First-principles data

Sc₃Pd₂In₃ (P6̄2m), neutral In_Sc, 24-atom simulation cell
functional: DFT (r2SCAN)
density of states within about 0.4 eV of the Fermi energy: 0.531 states/eV per atom

HfTaCN (P3m1), Si_C, site fraction 1/9
functional: mTASK
density of states within about 0.4 eV of the Fermi energy: 0.177 states/eV per atom

CaMg6Zn6 (P6/mmm), neutral Mg vacancy (12-fold site), 39-atom cell
functional: DFT (r2SCAN)
density of states within about 0.4 eV of the Fermi energy: 0.330 states/eV per atom

Hf3Zr3MnSn2 (P-62m)
functional: hybrid DFT (HSE06)
density of states within about 0.4 eV of the Fermi energy: 0.697 states/eV per atom

TiSi₂ (P3₂12), Li_Si, site fraction 1/18
functional: HSE03
density of states within about 0.4 eV of the Fermi energy: 0.384 states/eV per atom

Zr₅Ga₂C₃ (C2/m), Ti_Zr (site 1 of 3), site fraction 1/15
functional: DFT (r2SCAN)
density of states within about 0.4 eV of the Fermi energy: 0.300 states/eV per atom

Hf₂ZrS₄Te₂ (P3m1)
functional: HSE06+D3(BJ)
density of states within about 0.4 eV of the Fermi energy: 0.148 states/eV per atom

TiNi3Zn2 (P-3m1), Co substituting for Ni (next to 1 Ti and 7 Zn), 4.17% Co
functional: DFT (r2SCAN)
density of states within about 0.4 eV of the Fermi energy: 0.667 states/eV per atom

Ca₂Cu₃ZnGa₄ (P4̄m2), Sn_Ga (site 3 of 3), site fraction 1/16
functional: BEEF-vdW
density of states within about 0.4 eV of the Fermi energy: 0.410 states/eV per atom

WInO4 (Cmmm), neutral In-on-W antisite, 24-atom cell
functional: DFT (PBEsol)
remark: doubtful: the average over energy may be far from the value at the Fermi level itself, and can even change the other way
density of states within about 0.4 eV of the Fermi energy: 0.162 states/eV per atom

NbS (P3̄m1), Mo_Nb, site fraction 1/18
functional: r²SCAN+SOC
density of states within about 0.4 eV of the Fermi energy: 0.610 states/eV per atom

orthorhombic La₂CoO₄, P_O (6-fold site), site fraction 1/16
functional: DFT (r2SCAN)
density of states within about 0.4 eV of the Fermi energy: 0.125 states/eV per atom
spin polarization near the Fermi level: -31.46 %
max. atomic spin moment ms: 2.499 μB

Y₃Rh₂AuIn₃ (P6̄2m), Cd_In, 11.1% Cd doping
functional: hybrid DFT (HSE06)
density of states within about 0.4 eV of the Fermi energy: 0.520 states/eV per atom

CaAg₃Ga₃ (P2₁/m)
functional: mBEEF
density of states within about 0.4 eV of the Fermi energy: 0.352 states/eV per atom

HoCr₆Ge₆ (P6/mmm), Si_Ge (site 2 of 3), 5.56% Si doping
functional: DFT (r2SCAN)
remark: doubtful
density of states within about 0.4 eV of the Fermi energy: 0.743 states/eV per atom

LiNb2O4 (Pnnm), neutral Nb vacancy, 28-atom cell
functional: DFT (LDA)
density of states within about 0.4 eV of the Fermi energy: 0.340 states/eV per atom